Calculated properties

tetragonal Ca₂NiIr₄P₃ (space group #115), Ir-193 Mossbauer data; DFT-r2SCAN; mean isomer shift against Ir metal 0.08 mm/s